Calculated properties

pristine palladium (111) substrate, C atom (bonded to H and 2 C, and to 2 Pd of the surface) of intact adsorbed Ru(EtCp)2, adsorbate coverage of 0.95 per nm²
functional: PBEsol ΔSCF on r2SCAN+rVV10 geometries
remark: its lab check passed, but had no case like this; partly dissociated, with a bond stretched by over 18%
C 1s core-level binding energy (CLBE, Fermi-level reference, aligned to one measured peak): 284.23 eV

a-Ga-Zn-O (cation ratio Ga:Zn = 2:1), Ga atom (with a share of the trapped electrons; neighbours O at 1.87, 1.92 and 1.93 Å; nearest metal Ga at 2.52 Å; 1.55 Å from the defect) at an O vacancy (charge 0; the missing O was bonded to 2 Ga and 1 Zn; nearest metals Ga at 1.5 Å, Ga at 1.6 Å, Zn at 2.4 Å, Zn at 3.1 Å and Ga at 3.2 Å)
functional: r2SCAN ΔSCF
remark: not checked against measurements; a learned potential made the glass
Ga 2p binding energy relative to the average for gallium in the defect-free film: -0.52 eV

amorphous indium gallium zinc oxide with an atomic ratio of In:Ga:Zn = 1:4:1, Zn atom (bonded to 4 O; 3.22 Å from the defect) at interstitial H (charge -1; as a hydroxyl; nearest metals Zn at 2.7 Å, In at 2.7 Å, In at 3.1 Å, Zn at 3.2 Å and Ga at 3.3 Å)
functional: r2SCAN meta-GGA
remark: not checked against measurements; a learned potential made the glass; metals trap two of the electrons, and in HSE06 such forms are almost never as stable as charge +1; without the cell's charged background, about 0.2 eV higher per unit of positive charge; with the core hole its sign may differ
Zn 1s BE shift (initial state only) vs. mean Zn BE of the defect-free film: 0.16 eV
defect-induced initial-state shift in the Zn 1s binding energy of the same atom: -0.09 eV

freestanding Hf0.5Zr0.5O2 membrane with (112) faces and 8 cation layers, derived from the tetragonal P42/nmc polymorph, indexed using lattice parameters 3.6, 3.6 and 5.2 Å, alternating planes of hafnium and zirconium, uptake of 1 HCl per 37 Å² cell on each face
functional: r2SCAN+rVV10
remark: not checked against measurements; it may have no barrier to the lower form; sensitive to the arrangement of H; only metastable
average Bader charge per cation in cation layer 7 from the higher-E_vac surface: 2.65 e
average Bader charge per cation in cation layer 8 from the higher-E_vac surface: 2.62 e

silanol-terminated SiO2 (α-cristobalite, (101) face) with 4.9 single ≡Si–OH sites per nm², C atom (in C8H24GeO2SbSi2; bonded to 3 H and O; one of 2 alike) of the adsorbed product of the step O-Ge(OMe)3* + Sb(SiMe3)3 → O-Ge(OMe)2(Sb(SiMe3)2)* + SiMe3(OMe) (earlier: Ge(OMe)4 binds at O-H and loses OMe as MeOH), adsorbate coverage of 0.61 per nm²
functional: PBEsol ΔSCF on r2SCAN+rVV10 geometries
remark: its lab check passed, but had no case like this; the product may have lower forms; less sure, as electrons probably drifted into a level that the hole pulls down
C 1s binding energy (referenced to the vacuum level of the adsorbate-free surface, calibrated to one measured line): 291.83 eV

MgO, V_O–Sc_Mg pair, charge 0, spin 1/2, about C2v symmetry, nucleus: Mg with 5 O at 2.07 to 2.14 Å, 2.93 Å from the atom with the most spin, mean of 2 alike
functional: PBEsol on HSE06 geometries
remark: the isotropic part lacks core polarization
²⁵Mg Fermi contact term a_iso: -26.5 MHz
anisotropic ²⁵Mg hyperfine coupling constant b (A∥ = a + 2b): -1.50 MHz

rutile GeO2 (P42/mnm) with a 2.08% Sn fraction on the Ge sublattice (7.5×10²⁰ cm⁻³), without spin-orbit coupling, periodic arrangement of neutral dopant atoms, undoped bulk r2SCAN cell dimensions
functional: r2SCAN meta-GGA
remark: not checked against measurements
Ω_cell × rms electron–dopant matrix element Mkk′ for k and k′ 0.62 Å⁻¹ apart at 1.07 eV from the band edge: 9 eV Å³

HCOO adsorbed on Rh(211) already carrying 2.8 CH2CHCH2 adsorbates per square nanometre, surface cell area 1.07 nm²
functional: rev-vdW-DF2
minimum adsorbate–surface O–Rh distance: 2.10 Å
O–C bond distance in the adsorbate: 1.26 Å
C–H bond distance in the adsorbate: 1.11 Å

amorphous In2O3, reaction In-O + H2 → In-H + H-O of one molecule with one In-O bond, at one 2.24 Å bond picked as typical, with the attacked In bonded to 6 O, and the leaving O to 4 In at angles of 97°, 99° and 111° to the bond
functional: PBE0-D3(BJ) on r2SCAN+rVV10 geometries
remark: a learned potential made the glass; reducing the cations instead may be far more favourable
theoretical transition-state band gap at Γ: 2.75 eV
theoretical zone-center band gap of the reacted supercell: 2.47 eV

the seventh intermediate in the aqueous cleavage of the Si-N bond of Si(NH2)2F-N(SiH3)2 (a cluster model of silicon nitride) by water (helped by NH3), 3 further explicit waters, etchant at 1 mol/L, associative path; at this point: adduct
functional: B3LYP-D4/C-PCM
Si–N(leaving group) distance: 2.099 Å

initially clean m-ZrO2(001) after O → 2 Cl exchange at 2.8 O/nm² (rearranged structure), 1.07 nm² surface cell
functional: HSE06//r2SCAN+rVV10
remark: a rebuilt layer, which a real surface needn't reach
surface-modification-induced change in vacuum level relative to the electrostatic potential at the slab center: 0.25 eV

a 2-atom Sb cluster on TiN(111), with a full layer of F in the places of the next N, lowest form found, unreacted with the surface
functional: DFT (PBEsol)
remark: the same calculation in r2SCAN+rVV10 missed its lab check; an idealized termination
mean adsorption energy per atom relative to free atoms (positive = exothermic): 1.77 eV

α-Al2O3 (space group R-3c, #167), Mg_Al–F_O pair, charge +1, spin 1/2, about C1 symmetry, nucleus: Al with 6 O at 1.85 to 1.95 Å, 1.94 Å from the atom with the most spin
functional: DD-PBE0 on HSE06 geometries
remark: HSE06, which gave the structure, may spread the hole too far
e²qQ/h of ²⁷Al: 4.54 MHz
Voronoi atomic spin population ρ: -0.006 electrons

the gas-phase protolysis PtCl2(CO)2 + CH3C(O)OH → Pt(CH3C(O)O)Cl(CO)2 + HCl
functional: ωB97M-V//ωB97X-D3(BJ)
remark: this method missed its lab check on activation energies
ΔHTS (298 K, singlet, step 2 of 2, vs. separated reactants): 16.2 kJ mol⁻¹

4H-SiC (space group P63mc, #186), V_C–Ge_Si pair, ground-state configuration in each charge state
functional: HSE06 hybrid DFT
remark: not checked against measurements
formation enthalpy change ΔHf of the defect (q = +1, EF = E_VBM) at -1.5% hydrostatic volumetric strain: 18 meV
formation enthalpy change ΔHf of the defect (q = +1, EF = E_VBM) at +1.5% hydrostatic volumetric strain: -28 meV
ΔE_form (+2% biaxial strain, (001) plane, q = +1, EF at VBM): -25 meV
change in defect formation energy at -1% strain under uniaxial stress along [100] for charge state +1, most favorable orientation, Fermi level at the VBM: 21 meV
change in defect formation energy at +1% strain under uniaxial stress along [100] for charge state +1, most favorable orientation, Fermi level at the VBM: 1 meV

hydroxyl-terminated monoclinic HfO2(-111) with 2.3 terminal and 2.3 bridged OH per nm², band of the O-H stretch of hydrogen-bonded OH bonded to Hf and In (one mode per cell) at the reacting site after the step O-H* + InMe3 → O-InMe2* + CH4, cell area 1.3 nm²
functional: DFT (PBEsol)
remark: not checked against measurements; another conformer than in r2SCAN+rVV10; noisy force constants; the product may have lower forms; rough, from few k-points
integrated IR absorption intensity per cell, summed over both in-plane polarisations: 100 km/mol

reaction TiCpCl3* → Ti(cyclo[CCHCHCHCH])Cl3* + H* on Al-terminated γ-TiAl(110) precovered with 17.5 Al per nm², surface cell area 1.37 nm²
functional: RPBE//rev-vdW-DF2
remark: the barrier may be too low, as DFT didn't follow the whole path; the saddle is mainly another motion than the bond's breaking; it binds differently on the clean surface
ΔETS relative to the clean surface (gas-phase reference for both): -0.23 eV

a-In-Zn-O (cation ratio In:Zn = 5:1), O atom (bonded to 3 In; 2.81 Å from the defect) at interstitial H (charge -1; as H on metal; nearest metals Zn at 1.7 Å, In at 2.0 Å, Zn at 2.5 Å, Zn at 3.2 Å and In at 3.3 Å)
functional: LAK on r2SCAN geometries
remark: such values missed their lab check; a learned potential made the glass; usually not the lowest form at this charge
¹⁷O quadrupolar coupling constant C_Q: 4.27 MHz

reaction Ir(MeCp)(cod)* + O* → Ir(cyclo[C(CH2)CHCHCHCH])(cod)* + OH* on Ir(100), cod: 1,5-cyclooctadiene
functional: rev-vdW-DF2
remark: this method puts whole depositions too far uphill; an adsorbate's ring lies on the surface, and has nearly left its metal
reaction energy with each species adsorbed separately: -3.57 eV

isolated Mn adatom on clean, distorted cubic TaN(100)
functional: transition-state theory on r2SCAN+rVV10 with rev-vdW-DF2's prefactor
remark: this method missed its lab check on barriers; the slab's magnetism may be an artefact; a soft, vacancy-free slab, unlike the real crystal
jump rate per path along the easiest diffusion direction at 25 °C: 1.1e+07 s⁻¹
jump rate per path along the easiest diffusion direction at 100 °C: 1.3e+08 s⁻¹
jump rate per path along the easiest diffusion direction at 250 °C: 2.1e+09 s⁻¹
jump rate per path along the easiest diffusion direction at 400 °C: 9.8e+09 s⁻¹

rutile-type TiO2 with 1 Be and 2 Sb substituted on the Ti sublattice per 16-formula-unit cell, lowest-energy arrangement identified, unstressed, P1, a ≤ b in the ideal rutile setting, single-domain constant-strain response at 0 K
functional: DFT (PBEsol)
remark: the same calculation in r2SCAN+rVV10 missed its lab check; the rutile cell is partly reconstructed; the rutile cell can't hold a distortion that may lower it; the cell is polar, so this may be a frozen ferroelectric's response; undoped rutile TiO2 comes out much too soft
orientationally averaged static dielectric constant: 135
static k-value in the a direction: 92.4
static εr along b: 100
static permittivity parallel to the c axis: 212

HfB2 (space group P6/mmm, #191), interstitial Zn (Zn_i) diffusion
functional: optB86b-vdW on r2SCAN geometries
remark: not checked against measurements
ΔE (true interstitial − most stable form, on a host atom's site): 3.22 eV

(110) surface of CuCl, reaction Cu* + Cl* + SMe2(g) → Cu vacancy + CuCl(SMe2)(g) at a top Cu atom (originally bonded to 3 Cl), 1.60 nm² surface cell
functional: RPBE//r2SCAN+rVV10
remark: not checked against measurements; the whole slab distorted, so it may not be the real surface
net reaction energy per atom removed: -0.06 eV

diamond(111), with one H on each top C atom, band of the umbrella of CH3 bonded to N (mixed with the antisymmetric deformation of CH3 bonded to N; 6 modes per cell) at the reacting site after the step C-H* + Hf(NMe2)4 → C-Hf(NMe2)3* + HNMe2, 0.9 nm² cell
functional: DFT (PBEsol)
remark: not checked against measurements; the product may have lower forms; rough, from few k-points
integrated IR absorption intensity per cell, summed over both in-plane polarisations: 20 km/mol

cubic BN, Si_B–Mg_B pair, ground-state configuration in each charge state
functional: HSE06 hybrid DFT
remark: not checked against measurements
lowest eigenvalue of the elastic dipole tensor in charge state 0 (positive for lattice expansion): 38.1 eV
median of the three elastic dipole tensor eigenvalues for the defect with charge 0 (positive when the crystal tends to expand): 42.4 eV
elastic dipole tensor, max. principal value (q = 0, > 0 for expansion): 44.7 eV

F at an O vacancy near the interface of amorphous Al2O3 with SnO(001), d_int = 1.1 Å (in a-Al2O3, from interface #1)
functional: TASK
remark: one site in one model; shallow levels aren't counted; includes a wider rearrangement of the stack
energetically favoured charge state with EF at the top of the SnO valence band: 1 e
q(EF = E_CBM), SnO: -1 e

hexagonal La2O3, Co_La, charge +2, spin 3, about Cs symmetry, nucleus: La with 7 O at 2.32 to 2.77 Å, 3.39 Å from the atom with the most spin
functional: r2SCAN on HSE06 geometries
remark: a lower, rearranged state exists
Voronoi atomic spin population ρ: 0.001 electrons

CoSi (space group P213, #198), He_i, most stable position, referenced to gas-phase He
functional: r2SCAN+rVV10 on rescaled r2SCAN geometries
remark: not checked against measurements
solution energy without ZPE correction: 6.07 eV
dissolution energy with r2SCAN zero-point correction: 6.18 eV

amorphous indium gallium zinc oxide with an atomic ratio of In:Ga:Zn = 1:3:6, O atom (neighbours Ga at 1.77 Å (which has 4 O), Zn at 1.92 Å (4 O), Zn at 2.11 Å (4 O); 2.22 Å from the defect) at an O vacancy holding one H (charge +1; as H on metal; the missing O was bonded to 2 Ga and 2 Zn; nearest metals Zn at 1.8 Å, Ga at 1.9 Å, Ga at 2.4 Å, Zn at 2.4 Å and Ga at 3.5 Å)
functional: HSE06 ΔSCF on r2SCAN geometries
remark: not checked against measurements; a learned potential made the glass; without the cell's charged background, about 0.2 eV higher per unit of positive charge
O 1s binding energy relative to the average for oxygen in the defect-free film: 0.11 eV

one Pd atom filling a single Ir vacancy 3.5 Å beneath the Si-terminated (011) facet of IrSi, lattice constants ordered b < a < c
functional: BEEF-vdW on rescaled rev-vdW-DF2 geometries
remark: the same calculation in rev-vdW-DF2 missed its lab check on pure metals
substitution energy E_sub (Pd on the Ir site, elemental solid reference states): 0.04 eV

amorphous indium gallium zinc oxide with an atomic ratio of In:Ga:Zn = 4:1:1, Zn atom (bonded to 4 O at 1.85 to 2.03 Å), undefected host, quenched structure no. 7
functional: r2SCAN meta-GGA
remark: such values missed their lab check; a learned potential made the glass
⁶⁷Zn C_Q: -26.7 MHz
EFG asymmetry parameter η: 0.33

a-In-Ga-O (cation ratio In:Ga = 2:1), Ga atom (with a share of the trapped electrons; neighbours O at 1.85, 1.87 and 1.92 Å; nearest metal In at 2.68 Å; 1.71 Å from the defect) at an O vacancy (charge 0; the missing O was bonded to 2 In and 2 Ga; nearest metals In at 1.7 Å, Ga at 1.7 Å, In at 2.1 Å, Ga at 2.9 Å and Ga at 3.6 Å)
functional: r2SCAN ΔSCF
remark: not checked against measurements; a learned potential made the glass; includes a lasting rearrangement of the glass
Ga 2p binding energy relative to the average for gallium in the defect-free film: -0.34 eV